Q: What does MACE-MPA-0 (machine-learned potential) give for Li2SrTa2Te7 [I4/mmm]?
A: The lowest optical phonon at the zone centre (negative if imaginary) is -49.64 cm⁻¹.